DFT results

Calculations on a free-standing (101) nanofilm (thickness 1.17 nm) of ditantalum silicide (I4/mcm) (atomic layers: 18, termination: Ta on Si (both surfaces), as-cut outer layer spacing: 0.34 Å) with r²SCAN yield a relaxed d_1,2 (top layer = 1, negative for inverted layer order) of -0.084 Å, a relaxed interlayer spacing d_2,3 (layers numbered from the top) of 0.607 Å and a relaxed interlayer spacing d_3,4 (layers numbered from the top) of 1.142 Å.
With r²SCAN, we obtain for a free-standing (001) nanofilm (thickness 3.21 nm) of titanium trialuminide (I4/mmm) (tI8 D0₂₂ lattice, 15 layers thick, both surfaces Al-terminated) a relaxed interlayer spacing d_1,2 (layers numbered from the top) of 2.044 Å, a relaxed interlayer spacing d_2,3 (layers numbered from the top) of 2.109 Å and a relaxed interlayer spacing d_3,4 (layers numbered from the top) of 2.144 Å.
Calculations on a free-standing (100) nanofilm (thickness 1.73 nm) of niobium arsenide (I41md) (10-layer slab) with r²SCAN (remark: magnetic here, unlike the bulk, perhaps spuriously) yield a relaxed interlayer spacing d_1,2 (layers numbered from the top) of 1.667 Å, a relaxed interlayer spacing d_2,3 (layers numbered from the top) of 1.770 Å and a relaxed interlayer spacing d_3,4 (layers numbered from the top) of 1.724 Å.